First-principles data

| formula | symmetry | system | functional | remark | formation energy with Fermi level in mid gap [eV] |
|---|---|---|---|---|---|
| Ag₂CuAsO₄ | #1 | As antisite on the Cu site, at the defect's most favorable μ limit | r²SCAN with HSE06 band edges | further charges may be stable | 1.56 |